ordered Bi2Sn0.5Si0.5O5 (Cm) by DFT (PBEsol) → me* 0.54 m0
ZnNiRhTa (I-4m2), Nb(Ta) defect, 1/8 substitution by r2SCAN+SOC (remark: doubtful: the average over energy may be far from the value at the Fermi level itself, and can even change the other way) → DOS within ~0.4 eV of EF 0.542 states/eV per atom
PtSnHfSe6, Hf(Sn)[0] defect in a sheet, 36 atoms per supercell, pure elements as reference by rev-vdW-DF2 (remark: doubtful: it includes the strain energy of another functional's geometry) → E_form -3.1 eV
Cu4Ba3P4 (P-3m1), Zr(Ba) defect (site 2 of 2), 1/9 substitution by r2SCAN+SOC (remark: doubtful: it includes the strain energy of another functional's geometry) → energy of substitution 0.1 eV